DFT results

HgVF₅ (space group C2/c) / PBE+U / atomic volume 15.8 Å³/atom
CdSnAsSb (space group Cc) / r²SCAN / atomic volume 31.6 Å³/atom
MoZrSeTe3 (space group P3m1) / r²SCAN+rVV10 / density of states within about 0.4 eV of the Fermi energy 0.274 states/eV per atom
Cu₃ZnAl₂ (space group Immm) / AM05 (remark: doubtful: it includes the strain energy of another functional's geometry) / ΔH_f -0.19 eV/atom
ordered Ta₀.₅Nb₀.₅BiP (space group Pm) / GGA-PBEsol / mean first-shell distance at the Bi site 3.224 Å
Ta₂W₃N₅ (space group Amm2), (001) in-plane biaxial strain of +1% / PET-OMat-S (machine-learned potential) / atomic volume 10.8 Å³/atom
cesium dichlorobromide (space group P6₃/mmc), (0001) in-plane biaxial strain of +3% / r²SCAN / computed E_g 2.93 eV
V₅CoSi₂ (space group P-4m2) / r²SCAN / atomic volume 12.3 Å³/atom
calcium metaniobate (space group P4/mmm) / EV93 (remark: doubtful) / average electron effective mass 0.44 m_e
ZnHfS₃ (space group R-3), under 6 GPa pressure / r²SCAN / average electron effective mass 0.74 m_e
AgCuZnSiSe₄ (space group I-4) / r²SCAN / reciprocal of the direction-averaged inverse hole effective mass 0.299 m_e / median of the optical transition energies 4.869 eV
LuNi5 (space group P6/mmm) / WC (remark: doubtful: it includes the strain energy of another functional's geometry) / ΔH_f -0.33 eV/atom
Cu3In2Bi (space group Amm2), at 10 GPa / r²SCAN / computed E_g 0.00 eV
MnFe (space group Pm-3m) / PET-OMat-S (machine-learned potential) (remark: without LO-TO splitting) / highest optical phonon frequency at Γ 260 cm-1
CrIr₂Ge (space group Fm-3m) / GGA-PBEsol (remark: doubtful: the cell is unstable against strain in DFT) / stiffness matrix element C11 182.7 GPa / stiffness matrix element C12 288.9 GPa / stiffness matrix element C44 98.96 GPa
InAl₂B₂Sb₄P (space group Imm2) / MACE-MPA-0 (machine-learned potential) (remark: without LO-TO splitting) / highest optical phonon frequency at Γ 440 cm-1
Li2PtAl (space group F-43m) / GGA-PBEsol / K_0 92 GPa
Zr₃Sc₃Rh₄In₆ (space group Amm2) / SCAN+rVV10 / density of states within about 0.4 eV of the Fermi energy 0.539 states/eV per atom
CaMoS₄ (space group I4₁/a) / PET-MAD-S 1.6 (machine-learned potential) (remark: without LO-TO splitting) / highest optical phonon frequency at Γ 484 cm-1
KMoOsO6 (space group P312) / GGA-PBEsol / density of states within about 0.2 eV of the Fermi energy 0.515 states/eV per atom / spin polarization ratio near the Fermi energy 11.47 %
ZnInN (space group P4/nmm) / r²SCAN+rVV10 / a 2.984 Å / lattice constant c 10.29 Å / ρ 7.043 g cm⁻³ / mean distance to the closest neighbouring atom 2.179 Å
In4GeS3 (space group I4/mmm) / MACE-MPA-0 (machine-learned potential) / K_0 64 GPa
ordered CuGaSe₀.₅Te₁.₅ (space group Amm2) / r²SCAN / density of states within about 0.4 eV of the Fermi energy 0.181 states/eV per atom / configurational energy (C2 ordering taken as zero) 67.74 meV/atom
TaTiCoIn (space group P4mm), on the lattice of HfTiCoIn / GGA-PBEsol / orbital moment m_orb of the most strongly magnetic element 0.053 μB